Computed values

compound	symmetry	system	method	remark	E_f [eV]
Ga6P3As2Sb	Pm	neutral Sb-on-As antisite (site 1 of 2), 24-atom cell, from the pure elements	HSE06	doubtful: it includes the strain energy of another functional's geometry	0.7
Al2InAsSb2	#1	neutral interstitial O (O_i), pure-element reservoirs, 48-atom supercell	SCAN	doubtful: it includes the strain energy of another functional's geometry	-2.0
Ni5YB2	#71	neutral vacancy on the Y sublattice (VY), pure-element reservoirs, 32-atom supercell	LDA	doubtful: it includes the strain energy of another functional's geometry	5.3
Nb4Ta2CN5	#12	neutral vacancy on the Nb sublattice (VNb) (next to 6 N), pure-element reservoirs, 36-atom supercell	r2SCAN+SOC	doubtful: it includes the strain energy of another functional's geometry	2.1
Ti3NbO8	#25	neutral antisite Nb on the Ti sublattice (NbTi) (site 3 of 3), pure-element reservoirs, 24-atom supercell	HSE06	doubtful: it includes the strain energy of another functional's geometry	2.4
WPt6Zn	P4/mmm	neutral He interstitial, 32-atom cell, from the pure elements	HSE06	doubtful: it includes the strain energy of another functional's geometry	4.4
HgCd5S3Se3	#156	neutral antisite Cd on the Hg sublattice (CdHg), pure-element reservoirs, 48-atom supercell	HSE06	-	-0.9
ordered SnS1.2Se0.8	#164	neutral vacancy on the S sublattice (VS) (site 1 of 3), pure-element reservoirs, 45-atom supercell	HSE06+D3(BJ)	doubtful: it includes the strain energy of another functional's geometry	1.8